DFT results

With r²SCAN, we obtain for the (010) surface of Co2PtNi3 in Amm2 (5.1 Å film) an electronic density of states near the Fermi level (within about 0.2 eV) of 0.857 states/eV per atom, a spin polarization near the Fermi level of -67.47 % and a max. atomic spin moment m_s of 2.224 μB.

With r²SCAN, we obtain for a (010) slab of orthorhombic CdS3Te2Zn4 in No. 44 (8.1 Å film) an electron affinity χ of 3.71 eV.